With r2SCAN+rVV10, we obtain for BaSb4O6 (P4/mmm, No. 123) (remark: doubtful) a R(589 nm) of 28.67 %, an index of refraction at 589 nm of 2.642 and an extinction coefficient at 589 nm of 1.246.
Calculations on alpha-magnesium ((0001) biaxial strain, ε = +2%) with DFT (r2SCAN) (remark: doubtful: the k-mesh, or the interpolation on it, may be too coarse) yield a lowest zone-center optical phonon frequency (negative if imaginary) of 135.7 cm^-1.
With MACE-MPA-0 (machine-learned potential), we obtain for WPt2Co (Cmcm, No. 63) a polycrystalline shear modulus in the Voigt-Reuss-Hill approximation of 121.8 GPa, a Young's modulus (Voigt–Reuss–Hill average) of 320.9 GPa, a Voigt-Reuss-Hill Poisson ratio ν_VRH of 0.318, a speed of sound (longitudinal, polycrystalline) of 4.976 km s⁻¹, a polycrystalline transverse sound velocity of 2.573 km s⁻¹ and a Debye temperature from elastic wave velocities of 353.4 K.
With rev-vdW-DF2, we obtain for SnHf2SSe5 (Cm, No. 8) a computed minimum direct band gap of 0.950 eV.